| crystal | system | theory | shortest H(adsorbate)-Zn(surface) bond length [angstrom] | maximum adsorption-induced C–H bond length change [angstrom] | maximum change in C–C bond length upon adsorption [angstrom] |
|---|---|---|---|---|---|
| C2H6 adsorbed on bare wurtzite-phase ZnO(10-10) | adsorbed as the whole molecule, 0.75 per square nanometre | r²SCAN+rVV10 | 2.18 | 0.012 | 0.004 |